Computed values

triclinic CoIrSe<sub>6</sub> in P-1, triclinic by DFT-r2SCAN → opaque-surface solar absorptance α<sub>sol</sub> 52 %, luminous transmittance of a 10 nm thick film 24 %, bandwidth of hyperbolic dispersion 0.00 eV, average interband ε₂ between 800 and 2500 nm 13
monoclinic Cu<sub>2</sub>La<sub>2</sub>P<sub>3</sub> in C2/m, monoclinic by DFT-r2SCAN → opaque-surface solar absorptance α<sub>sol</sub> 56 %, luminous transmittance of a 10 nm thick film 28 %, bandwidth of hyperbolic dispersion 0.00 eV, average interband ε₂ between 800 and 2500 nm 12
orthorhombic NY<sub>3</sub>Zn in Pnma, orthorhombic by DFT-r2SCAN → opaque-surface solar absorptance α<sub>sol</sub> 53 %, luminous transmittance of a 10 nm thick film 32 %, bandwidth of hyperbolic dispersion 0.00 eV, average interband ε₂ between 800 and 2500 nm 22
ZrSbH in P-6m2 by DFT-r2SCAN → opaque-surface solar absorptance α<sub>sol</sub> 50 %, luminous transmittance of a 10 nm thick film 26 %, bandwidth of hyperbolic dispersion 0.00 eV, average interband ε₂ between 800 and 2500 nm 14